## ZrB₂ (No. 191), Sn hopping between interstitial positions
optB86b-vdW on r2SCAN geometries results
remark: not checked against measurements; may not be converged with the cell's size; a lower path may be missing
dissolution energy of Sn at the rate-limiting saddle point (reference: bulk tin): 15.44 eV

## Ta (Im-3m), Ir migration by the interstitial mechanism
PBEsol on r2SCAN geometries results
remark: not checked against measurements
dissolution energy of Ir at the rate-limiting saddle point (reference: bulk iridium): 3.14 eV

## TiB₂ (No. 191), Rh hopping between interstitial positions
RPBE on r2SCAN geometries results
remark: not checked against measurements; may not be converged with the cell's size
dissolution energy of Rh at the rate-limiting saddle point (reference: bulk rhodium): 10.04 eV